Calculated properties

Within r2SCAN+U, monoclinic CaFe<sub>2</sub>P<sub>2</sub>O<sub>8</sub> (space group C2/c) is found to have a formation energy per atom of -2.51 eV atom⁻¹.
monoclinic NpCuO<sub>4</sub> (space group P2<sub>1</sub>/c) was studied in DFT-r2SCAN, where its formation energy per atom equals -2.24 eV atom⁻¹.
trigonal NpCrSrO<sub>6</sub> (space group P-31c) was studied in DFT-r2SCAN, where its formation energy per atom equals -2.84 eV atom⁻¹.
tetragonal Al<sub>14</sub>W (space group P4<sub>2</sub>/mnm) was studied in DFT-r2SCAN, where its formation energy per atom equals 0.03 eV atom⁻¹.
Within DFT-r2SCAN, CrMn3 (space group P-4m2) is found to have a formation energy per atom of 0.12 eV atom⁻¹.
Within DFT-r2SCAN, BaPtIn6 (space group P4/mmm) is found to have a formation energy per atom of -0.53 eV atom⁻¹.
MnUF6·3H2O (space group C2/c) was studied in r2SCAN+U, where its formation energy per atom equals -2.30 eV atom⁻¹.
Within DFT-r2SCAN, Ni2RhB (space group Cmcm) is found to have a formation energy per atom of -0.22 eV atom⁻¹.
PbBiF5 (space group P1) was studied in DFT-r2SCAN, where its formation energy per atom equals -2.56 eV atom⁻¹.
Within r2SCAN+U, monoclinic Ti<sub>2</sub>NiO<sub>5</sub> (space group C2/c) is found to have a formation energy per atom of -2.77 eV atom⁻¹.
MgSnF6 (space group Fm-3m) was studied in DFT-r2SCAN, where its formation energy per atom equals -3.16 eV atom⁻¹.
Within r2SCAN+rVV10, orthorhombic Pt<sub>2</sub>Sr<sub>2</sub>Sb (space group Immm) is found to have a formation energy per atom of -1.01 eV atom⁻¹.
Mg2ZnAl2 (space group C2/c) was studied in DFT-r2SCAN, where its formation energy per atom equals 0.03 eV atom⁻¹.
Within DFT-r2SCAN, B2 RuTa (space group Pm-3m) is found to have a formation energy per atom of -0.33 eV atom⁻¹.
AgVO3 (space group P21/m) was studied in DFT-r2SCAN, where its formation energy per atom equals -1.85 eV atom⁻¹.
Within r2SCAN+rVV10, orthorhombic PuCdBa<sub>2</sub>S<sub>5</sub> (space group Cmc2<sub>1</sub>) is found to have a formation energy per atom of -1.91 eV atom⁻¹.